Calculated properties

Calculations on Au3Ag2CuIn2 (space group Cm, No. 8) with PBEsol yield a shortest nearest-neighbor distance of 2.694 angstrom.

With PBEsol, we obtain for Ag2PdF4 (space group P21/c, No. 14) a shortest nearest-neighbor distance of 1.962 angstrom.

Calculations on Sr2Ir2Si (space group C2/c, No. 15) with r2SCAN yield a shortest nearest-neighbor distance of 2.434 angstrom.

Calculations on CsRbHOCl (space group Cm, No. 8) with r2SCAN yield a shortest nearest-neighbor distance of 0.963 angstrom.